Calculated properties

With rev-vdW-DF2, we obtain for the CH₃CO* fragmentation step giving CH₃* + CO* on an Mo(111) slab a stretched C–C distance of the dissociating bond in the transition state of 2.00 angstrom, a TS imaginary mode frequency with a frozen slab (absolute value) of 360 1/cm, a q_ads(TS), net Bader charge of -1.01 e and a ΔE_ZPE‡ for the forward reaction of -0.09 eV.
With rev-vdW-DF2, we obtain for the reaction CH3C* → CH3* + C* on N-terminated ε-TaN(10-11) a stretched C–C distance of the dissociating bond in the transition state of 2.28 angstrom, a TS imaginary mode frequency with a frozen slab (absolute value) of 328 1/cm, a q_ads(TS), net Bader charge of -1.37 e and a ΔE_ZPE‡ for the forward reaction of -0.09 eV.
Calculations on the reaction C2* → 2 C* on Co/Si-terminated CoSi(100) precovered with 15.4 Si per nm² (slab area 1.17 × 10⁻¹⁴ cm² per cell) with rev-vdW-DF2 (remark: the surface itself rearranges; the layer rearranges into a higher form than its reference, and a lower one may exist) yield a stretched C–C distance of the dissociating bond in the transition state of 2.18 angstrom, a TS imaginary mode frequency with a frozen slab (absolute value) of 210 1/cm, a q_ads(TS), net Bader charge of -4.13 e and a ΔE_ZPE‡ for the forward reaction of -0.04 eV.
Calculations on the reaction CHCHC(C(C)(CH))CHCHC* → CHCHCCHCHC* + CHCC* on Ru(10-11) with rev-vdW-DF2 yield a stretched C–C distance of the dissociating bond in the transition state of 1.98 angstrom, a TS imaginary mode frequency with a frozen slab (absolute value) of 478 1/cm, a q_ads(TS), net Bader charge of -1.97 e and a ΔE_ZPE‡ for the forward reaction of -0.10 eV.
With rev-vdW-DF2, we obtain for the elementary reaction chain-C6* → CCCC* + C2* on CoAl(110) (Al/Co termination) (chain-C6: a chain of bare carbon atoms) (remark: the barrier may be too low, as DFT didn't follow the whole path) a stretched C–C distance of the dissociating bond in the transition state of 1.92 angstrom, a TS imaginary mode frequency with a frozen slab (absolute value) of 239 1/cm, a q_ads(TS), net Bader charge of -3.31 e and a ΔE_ZPE‡ for the forward reaction of -0.02 eV.
Calculations on the reaction CC(O)O* → CO2* + C* on Cu(111) with rev-vdW-DF2 yield a stretched C–C distance of the dissociating bond in the transition state of 2.13 angstrom, a TS imaginary mode frequency with a frozen slab (absolute value) of 329 1/cm, a q_ads(TS), net Bader charge of -0.84 e and a ΔE_ZPE‡ for the forward reaction of -0.04 eV.
With rev-vdW-DF2, we obtain for CHCC(ads) → CH(ads) + C2(ads) on Al₃Ti(110) with Al termination a stretched C–C distance of the dissociating bond in the transition state of 1.90 angstrom, a TS imaginary mode frequency with a frozen slab (absolute value) of 269 1/cm, a q_ads(TS), net Bader charge of -3.46 e and a ΔE_ZPE‡ for the forward reaction of -0.07 eV.
Calculations on the reaction C6H6* → CHCHCHCHCHCH* on Al-terminated γ-TiAl(110) with rev-vdW-DF2 yield a stretched C–C distance of the dissociating bond in the transition state of 1.99 angstrom, a TS imaginary mode frequency with a frozen slab (absolute value) of 441 1/cm, a q_ads(TS), net Bader charge of -3.10 e and a ΔE_ZPE‡ for the forward reaction of -0.23 eV.